Computed values

MACE-MPA-0 (machine-learned potential) predicts that tetragonal MoGeSi [#123] (ε_biax = +0.75% in the (001) plane) has an energy relative to the unstrained cell of 2.231 meV/atom and a mean in-plane stress, positive in tension of 3.201 GPa.
B3LYP+D3(BJ)-ATM predicts that rhombohedral ordered AlP0.5As0.5 [#160] has a calculated smallest direct gap of 3.581 eV.
DFT-PBEsol gives tetragonal zinc manganese oxide (ZnMnO3) [#140] a largest spin moment on one atom of 2.409 μB.
DFT-r2SCAN gives monoclinic Cd3SSe2 [#8] (-0.5% [001] uniaxial strain) a longest distance from Se to its first shell of neighbours of 2.672 Å and a mean transverse strain of 0.158 %.
r²SCAN+D3(BJ) gives trigonal ordered MoS0.5Se1.5 [#164] ((0001) biaxial strain, ε∥ = +1.5%, ε⊥ = 0) a mean distance to the nearest neighbour of 2.497 Å, a shortest distance from Mo to its first shell of neighbours of 2.429 Å and a longest distance from Mo to its first shell of neighbours of 2.537 Å.
MEAM (force field) gives 3C-SiC an energy relative to the R3m structure of -4.08 meV/atom.
PET-OMAD-S (machine-learned potential) predicts that trigonal ordered Cd0.5Hg0.5Te [#156] has a volume of 34.4 Å³ per atom.
DFT-r2SCAN predicts that cubic LaAgKCsCl6 [#216] has a calculated smallest direct gap of 4.041 eV.
DFT-PBE gives tetragonal manganese cadmium sulfide (MnCd2S3) [#119] a mean electron mass of 0.25 electron masses.
AM05 predicts that In2Te3 [Cc] has a calculated band gap of 0.47 eV. Experiment gives In2Te3 (F-43m) a band gap of 1.0 eV (298 K).
DFT-PBE predicts that orthorhombic zirconium vanadium oxide (Zr11VO24) [#25] (ε_biax = +3% in the (001) plane) has a volume of 11.9 Å³ per atom.
DFT (LDA) predicts that orthorhombic Ca2OCl2 [#65] has a mean electron mass of 0.80 electron masses.
DFT (LDA) gives Ti4GeSi7 [C2] a calculated band gap of 0.00 eV.
DFT-PBEsol gives PtPdTe4 [C2/m] (+1.6% biaxial strain in the (001) plane) a longest distance from Pd to its first shell of neighbours of 2.716 Å and a strain normal to the (001) plane of -1.589 %.
DFT-PBEsol gives Pb3ZrTi2O9 [Pm] (+1.5% biaxial strain in the (001) plane) (remark: doubtful) a mean electron mass of 1.01 electron masses.
GW (G₀W₀@PBE) predicts that Mg2SSe [P4/mmm] (+0.75% uniaxial strain along [110]) has a calculated band gap of 3.43 eV.
TPSS gives Sc2TaNbO8 [P2] (+2.4% uniaxial strain along [100], other dimensions held) a mean electron mass of 1.96 electron masses.
DFT-PBEsol predicts that orthorhombic NaIO2Br2 [#63] has a calculated band gap of 2.00 eV.
DFT-PBE gives tetragonal Ru-Ni-Al compound RuNiAl2 [#123] (+3.6% [001] uniaxial strain) a volume of 13.1 Å³ per atom.
DFT (LDA) gives a nanosheet of TiSeTe (remark: doubtful) a work function of 5.21 eV.
DFT-PBEsol gives monoclinic sodium iron oxide (NaFeO2) [#12] (ε_biax = -2% in the (001) plane) a calculated band gap of 0.00 eV.
MACE-MPA-0 (machine-learned potential) predicts that cubic vanadium nickel silicide (VNiSi) [#216] has a lowest optical phonon at the zone centre (negative if imaginary) of 195.2 cm⁻¹.
DFT-HSE06 predicts that monoclinic tungsten chromium oxide (WCr3O12) [#6] has a calculated band gap of 2.30 eV.
DFT-PBE predicts that CrN [P63/mmc] has a calculated band gap of 0.00 eV.